trigonal SnIn4S7 in P-3m1 | HSE | computed direct gap Eg,dir: 1.686 eV
rhombohedral ReF6 in R-3 | PBEsol+SOC | largest on-site spin moment: 0.498 Bohr magnetons | largest absolute orbital contribution to an atom's magnetic moment: 0.186 Bohr magnetons
NbWTe4, atomically thin sheet, uniaxial strain of +0.5% in the sheet plane, transverse to the shortest primitive vector | r²SCAN | workfunction: 5.1 eV
hexagonal RhCo3 in P-6m2 | GGA-PBEsol | volume: 11 Å3/atom
monoclinic AlGa3P2As2 in Cm | DFT-LDA | computed band gap: 1.2 eV
hexagonal LiO in P63/mmc, +1.5% strain along the [1-100] axis, no transverse cell relaxation | TASK | strong optical absorption onset E_onset at 10 μm⁻¹: 5.790 eV | optical reflectance for 589 nm light: 5.278 % | RI at 589 nm: 1.597 | imaginary part of the refractive index at 589 nm: 0.000 | RI at 193 nm: 1.771 | imaginary part of the refractive index at 193 nm: 0.655
orthorhombic Mg3STe2 in Imm2 | AK13 | hole effective mass (harmonic mean over directions): 0.879 m_0
triclinic C4H8N10O8 in P-1, under biaxial strain of +1.6% in the (010) plane | HSE06+D3(BJ) | computed band gap: 3.7 eV